Simulation summary

- amorphous InGaZnO4 (cooled at 3 K/ps), Zn atom (bonded to 4 O; 3.35 Å from the defect) at an O vacancy holding one H (charge -1; as H on metal; the missing O was bonded to 3 Ga; nearest metals Ga at 1.9 Å, Ga at 2.4 Å, Ga at 2.5 Å, Ga at 2.7 Å and Zn at 3.4 Å): HSE06 on r2SCAN geometries (remark: such values missed their lab check; a learned potential made the glass; it may ionize in a larger cell; metals trap two of the electrons, and in HSE06 such forms are almost never as stable as charge +1) ⁶⁷Zn quadrupolar coupling constant C_Q 15.8 MHz